DFT results

Formula; Symmetry; Case; Functional; Remark; Result
Al3Ni2; P-3m1; vanadium diffusing by the vacancy mechanism, on Ni's site, paired with a vacancy of Ni; r²SCAN; "not checked against measurements; an upper bound; activation energies built on it missed their lab check"; "E_m in the (001) plane 2.64 eV; upper bound on the 3D migration barrier 3.40 eV; highest transition-state energy among the impurity hops, referenced to the ground-state impurity–vacancy complex 1.89 eV"
ditungsten nitride (W2N); I41/amd; interstitial Fe (Fe_{i}) diffusion; RPBE on r2SCAN geometries; "not checked against measurements; the host's order may not be its lowest; a lower, disordered structure isn't counted"; "migration barrier in all three dimensions 1.47 eV; formation energy of the highest transition state for Fe migration, referenced to bulk Fe 5.29 eV"
AlOs; Pm-3m; Au diffusing by the vacancy mechanism, on Os's site, paired with a vacancy of Os; optB86b-vdW on r2SCAN geometries; "not checked against measurements; an upper bound; activation energies built on it missed their lab check"; "migration barrier in all three dimensions 3.03 eV; highest transition-state energy among the impurity hops, referenced to the ground-state impurity–vacancy complex 2.11 eV"
Ni2Si; Pnma; Re migration by the interstitial mechanism, axes b < a < c; optB86b-vdW on r2SCAN geometries; "not checked against measurements; the whole cell distorts, so it may depend on the cell's size"; "migration energy along [010] 1.96 eV; migration barrier in all three dimensions 2.02 eV; formation energy of the highest transition state for Re migration, referenced to bulk Re 5.76 eV"
nickel disilicide (NiSi2); Fm-3m; Os diffusing by the vacancy mechanism, on Ni's site, paired with a vacancy of Ni; RPBE on r2SCAN geometries; "not checked against measurements; activation energies built on it missed their lab check"; "migration barrier in all three dimensions 3.95 eV; highest transition-state energy among the impurity hops, referenced to the ground-state impurity–vacancy complex 3.95 eV"
argutite (germania); -; diffusion of the Cl_{O}-V_{O} complex, path: the lowest for long-range travel, charge +3; GGA-PBEsol; "the pair may not be bound; not checked against measurements"; activation energy for migration 1.67 eV
zirconium diboride (ZrB2); P6/mmm; interstitial Os (Os_{i}) diffusion; RPBE on r2SCAN geometries; not checked against measurements; "E_m in the (001) plane 3.16 eV; upper bound on the 3D migration barrier 3.67 eV; relative energy of the true interstitial configuration, referenced to the most stable configuration with the atom on a host site 2.64 eV; direct interstitial hopping barrier (no intermediate substitutional configuration) 0.76 eV"
diffusion of the pair of substitutional Sn and a vacancy on Si sites along the (112)[1-10] symmetric tilt grain boundary in C11b MoSi2; -; -; GGA-PBEsol; not checked against measurements; "migration energy along [1-10] 2.82 eV; migration energy along [11-1] 4.13 eV; lowest-direction migration energy relative to bulk 1.96 eV; migration barrier in the easiest direction minus the bulk's, plus the segregation energy -1.31 eV"
zincblende silicon carbide; -; interstitial S (S_{i}) diffusion, path: the lowest for long-range travel, charge 0; HSE; "depends on the cell's size; not checked against measurements"; "activation energy for migration 1.41 eV; activation volume for migration (positive when the barrier increases with pressure) 0.7 Å³; biaxial strain sensitivity of the activation energy for migration, (001) plane, tension positive, signed minimum over orientations -74 meV/%; maximum ∂E_m/∂ε_biax over orientations, (001) plane, tensile strain positive 105 meV/%; smallest signed change in migration barrier per unit tensile strain over all orientations, uniaxial stress along [110] -62 meV/%; upper limit over orientations of the slope of hopping barrier versus tensile strain, uniaxial loading along [110] 174 meV/%"
zirconium disilicide (ZrSi2); Cmcm; Ni diffusing by the vacancy mechanism, on Zr's site, paired with a vacancy of Zr, axes c < a < b; optB86b-vdW on r2SCAN geometries; "not checked against measurements; activation energies built on it missed their lab check"; "migration energy along [100] 3.71 eV; upper bound on E_m for in-plane migration in (010) 3.84 eV; upper bound on the 3D migration barrier 5.23 eV; highest transition-state energy among the impurity hops, referenced to the ground-state impurity–vacancy complex 1.84 eV"
diffusion of the pair of substitutional Ti and a vacancy on Rh sites in bulk CsCl-type RhAl; -; -; GGA-PBEsol; "not checked against measurements; not relaxed in its magnetic state"; diffusion barrier 3.80 eV
diffusion of the pair of substitutional S and a vacancy on Si sites in bulk MnP-type NiSi; -; -; r²SCAN; not checked against measurements; diffusion barrier 1.47 eV